Simulation summary

[optB86b-vdW] 0°-aligned MoS2 bilayer undergoing interlayer slip from AbA-BcB to AbA-CaC stacking, compressive normal stress of 1 GPa across the layers, letters run bottom to top, capital letters denote anions (remark: not checked against measurements; sensitive to the choice of valence shells): formation energy of a shear domain wall within the FK model = 1.107 eV/nm, tensile domain-wall energy per unit length in the FK model = 1.789 eV/nm, tensile domain wall thickness in the FK model = 5.39 nm
[optB88-vdW//rev-vdW-DF2] reaction SiBr3I* → SiBr2I* + Br* on Si-terminated ZrSi2(021) (axes c < a < b) (remark: the same calculation in rev-vdW-DF2 missed its lab check; the path may rise further; only an estimate, as no saddle converged): Ea from the adsorbed reactant = 0.03 eV, Ea,app (from the gas-phase reactant) = -0.83 eV
[r²SCAN+rVV10] single In adatom on the Cu(111) surface, before reaction with the surface (remark: this method missed its lab check): E_bind vs. free atom (> 0 if bound) = 2.93 eV
[HSE06 on r²SCAN+rVV10 geometries] tetragonal (P42/nmc) HfO2 with Mg on 3.12% of the cation sites and compensating vacancies on 1.56% of the O sites, clamped to the polar phase's (001) plane at -3% biaxial strain, in its own lowest orientation, one quasi-random Hf31MgO63 cell (remark: the same calculation in r2SCAN+rVV10 missed its lab check; the tetragonal cell is distorted, and is tetragonal only on average): energy relative to the polar o-phase (Pca2_1) film = 10.8 meV per formula unit
[r²SCAN+rVV10] amorphous InGaZnO4 surface with OH at an areal density of 6.9 nm⁻², Si atom (in SiH2; bonded to 2 H, and to 2 O of the surface) of reacted SiH2I2 (split into SiH2 (on O), I (on Zn) and I (on In)), surface coverage 0.86 nm⁻² (remark: one small patch, and a learned potential made the glass; the surface is metastable, as it has a lower form; other products may be lower): d_min(Si–H) = 1.48 Å, distance from Si to its farthest bonded H neighbor = 1.49 Å, shortest Si–O bond length to the surface = 1.61 Å, longest Si–O bond length to the surface = 1.68 Å, vertical offset Δz from the highest non-H atom of the pre-adsorption surface = 0.8 Å
[transition-state theory on rev-vdW-DF2//r²SCAN+rVV10] methylated amorphous SiO2 (a model of SiOCH), with 2.8 Si-CH3 and 1.4 OH per nm², reaction O-H* + Ru(chd)(CO)3 → O-Ru(CO)3(chd·H)* (Ru(chd)(CO)3 = tricarbonyl(1,3-cyclohexadiene)ruthenium) at a full inhibitor layer of acetic acid (bound by AcOH + OH* → C2H3O2* + H2O; 0.7 per nm²), 1.45 nm² cell, gas at 10 Pa (remark: not checked against measurements; a higher saddle may lie on the way; an unconfirmed saddle; one patch of a glass that a learned potential made; the slab may have a lower form; with estimated vibrations): lg(k/s⁻¹) for the reaction starting from the adsorbed state, 250 °C = -14.9
[PBEsol + non-self-consistent spin-orbit coupling on rescaled r²SCAN geometries] PtAl (P213), free-standing 0.56 nm thick (111) film, 8 atomic layers, unlike faces with the top one Pt-terminated and cut 0.87 Å above the next Al layer, 300 K, current along [10-1] (remark: not checked against measurements): Sharvin conductance per width GSh/W at a Fermi-level offset of -0.2 eV = 2.86 G₀/nm, Sharvin conductance per width GSh/W at a Fermi-level offset of -0.1 eV = 3.15 G₀/nm, Sharvin conductance per width GSh/W at a Fermi-level offset of +0.1 eV = 2.22 G₀/nm, Sharvin conductance per width GSh/W at a Fermi-level offset of +0.2 eV = 2.45 G₀/nm
[B2GP-PLYP-D3(BJ)//ωB97X-D3(BJ)] dissociative attachment of a free electron to TaClBr2 (gas phase, products TaBr2⁻ and Cl) (remark: not checked against measurements; a ground state's spin is unsure): reaction threshold energy from thermochemistry at 0 K = 3.04 eV
[r²SCAN ΔSCF] amorphous In-Ga-Zn oxide (In:Ga:Zn = 1:1:2), In atom (with a share of the trapped electrons; neighbours O at 2.07, 2.27, 2.28 and 2.32 Å; nearest metal Zn at 2.56 Å; 1.97 Å from the defect) at an O vacancy holding one H (charge -1; as H on metal; the missing O was bonded to 1 In and 2 Zn; nearest metals Zn at 1.6 Å, Zn at 1.9 Å, In at 2.0 Å, Zn at 3.0 Å and Zn at 3.1 Å) (remark: not checked against measurements; a learned potential made the glass; it may ionize in a larger cell; metals trap two of the electrons, and in HSE06 such forms are almost never as stable as charge +1; without the cell's charged background, about 0.2 eV higher per unit of positive charge): ΔBE(In 3d) relative to the In mean in the defect-free film = -0.72 eV
[r²SCAN+rVV10] Ti-doped m-Hf0.5Zr0.5O2 (P21/c), 6.25 cat% Ti, in-plane lattice fixed to the polar phase's (001) plane at -1% biaxial strain, most stable orientation of this phase, one Hf15Zr15Ti2O64 special quasirandom structure: lattice angle β = 98.3 degrees, cell volume per cation = 33.71 Å^3, (σxx + σyy)/2 with z along the plane normal, tensile positive = -4.7 GPa
[LDA] scandium-doped wurtzite GaN (33.3% of cation sites) with dopants filling consecutive basal planes in turn, zero stress, Ga32Sc16N48 supercell, homogeneous polarization switching via the layered hexagonal phase (remark: the same calculation in r2SCAN+rVV10 missed its lab check; real films switch at far lower fields): Ec (intrinsic, max. path slope, forward) = 26.4 MV/cm, ideal coercive field from the steepest point of the switching energy profile, backward = 23.6 MV/cm
[r²SCAN with semicore states] amorphous In-Ga-Zn oxide (In:Ga:Zn = 3:1:2), O atom (bonded to 3 In and 1 Ga at 1.89 to 2.64 Å), defect-free, quenched sample 5 (remark: such values missed their lab check; a learned potential made the glass): NQCC C_Q for ¹⁷O = 3.69 MHz
[B2GP-PLYP-D3(BJ)//ωB97X-D3(BJ)] gas-phase dissociative electron attachment e⁻ + P(iPr)Cl2 → P(iPr)Cl⁻ + Cl (remark: not checked against measurements): reaction threshold energy from thermochemistry at 0 K = 2.22 eV
[RPBE on r²SCAN geometries] TaC (Fm-3m), Ge migration by the vacancy mechanism, on C's site, paired with a vacancy of C (remark: not checked against measurements): vacancy–solute binding energy, positive for attraction = 0.05 eV
[r²SCAN + T-matrix and Boltzmann transport] 4H-SiC (P63mc), Li on Si's site, 4H polytype, quasi-cubic (k) Si site, neutral, 3 unpaired electrons, averaged over directions (remark: this method missed its lab check; leaves out scattering by the defect's spin or reorientation; the change in the bonds probably reaches beyond the atoms calculated): critical defect density nc for a 10% loss of lattice thermal conductivity (LTC) at room temperature = 4.8e+18 cm⁻³, critical defect density nc for a 50% loss of lattice thermal conductivity (LTC) at room temperature = 7.2e+19 cm⁻³
[ωB97M-V//ωB97X-D3(BJ)] the gas-phase dissociative ionization e⁻ + TeOBr → TeO⁺ + Br + 2 e⁻ (remark: not checked against measurements): reaction threshold energy from thermochemistry at 0 K = 11.30 eV